With DFT-r2SCAN, we obtain for Zn$_3$Al$_4$Ga (R$\bar{3}$m) (+3.6% [1$\bar{1}$00]/[11$\bar{2}$0] shear strain) a mean nearest-neighbour (NN) spacing of 2.734 angstrom, a min. Zn–1NN distance of 2.734 angstrom and a maximum first-shell bond length around zinc of 2.904 angstrom.
With r2SCAN+D3(BJ), we obtain for Bi4Se3 (R-3m) (on the lattice of Sb4Se3) a mean nearest-neighbour (NN) spacing of 2.898 angstrom and an avg. 1NN shell distance (Bi site) of 2.943 angstrom.
Calculations on ordered RbO$_4$I$_{0.5}$Br$_{0.5}$ (I$\bar{4}$m2) with DFT-r2SCAN (remark: doubtful) yield a mean nearest-neighbour (NN) spacing of 1.907 angstrom and a unit-cell edge length c of 14.00 angstrom.
With DFT-r2SCAN, we obtain for FeAg$_3$F$_7$ (Cmmm) (+3.6% [100]/[001] shear strain) a mean nearest-neighbour (NN) spacing of 2.068 angstrom, a min. Fe–1NN distance of 1.920 angstrom and a maximum first-shell bond length around iron of 1.951 angstrom.
With DFT-r2SCAN, we obtain for HfZr$_2$NiSi$_4$ (Pm) (fixed HfTi$_2$NiSi$_4$ cell) a mean nearest-neighbour (NN) spacing of 2.435 angstrom and a mean bond length between the Zr site and its 9 nearest neighbours of 2.712 angstrom.
With DFT-r2SCAN, we obtain for Pd5SnPb (P4/mmm) (+1% uniaxial strain along [001], other dimensions held) a mean nearest-neighbour (NN) spacing of 2.794 angstrom, a min. Pb–1NN distance of 2.788 angstrom and a maximum first-shell bond length around lead of 2.788 angstrom.
With DFT-HSE06, we obtain for ordered Ba$_{1.5}$Sr$_{0.5}$GeO$_4$ (Amm2) (+4.5% [100]/[010] shear strain) a mean nearest-neighbour (NN) spacing of 2.124 angstrom, a min. O–1NN distance of 1.856 angstrom and a maximum first-shell bond length around oxygen of 2.023 angstrom.
Calculations on Au$_5$CoNi$_2$ (I4/mmm) (fixed Ir$_5$CoNi$_2$ cell) with DFT-PBEsol yield a mean nearest-neighbour (NN) spacing of 2.627 angstrom and a mean bond length between the Au site and its 12 nearest neighbours of 2.632 angstrom.